Calculations on MnCo₂Pb (Fm3̄m) with DFT (r2SCAN) yield a lattice parameter along the a axis of 6.082 Å, a volumetric mass density of 11.22 g/cc, a ⟨d_NN⟩ of 2.634 Å and an average distance from Pb to its 8 nearest neighbors of 2.634 Å.
With DFT (r2SCAN), we obtain for Rh2Pt (I4/mmm) a lattice parameter along the a axis of 2.715 Å and a cell parameter along the c axis of 11.59 Å.
Calculations on substitutional Co on the In site in InBi (P4/nmm) (site fraction 1/16) with DFT (PBEsol) yield a lattice parameter along the a axis of 4.945 Å, a cell parameter along the c axis of 4.699 Å, an average distance from the impurity site to the 12 nearest atoms of 3.371 Å and a ΔV_atom/V_atom of -1.895 %.
With DFT (r2SCAN), we obtain for Ga substituting for Zn in UNi4Zn (F-43m) (1 in 4) a lattice parameter along the a axis of 6.798 Å, an average distance from the impurity site to the 16 nearest atoms of 2.853 Å and a ΔV_atom/V_atom of 0.273 %.